DFT results

Within DFT-r2SCAN, Zn<sub>3</sub>Ti<sub>2</sub>O<sub>7</sub> (No. 36) is found to have a m<sub>e</sub>* along c of 1.4 m_0, an electron mass parallel to the b-axis of 1.8 m_0 and a m<sub>e</sub>* along a of 37 m_0.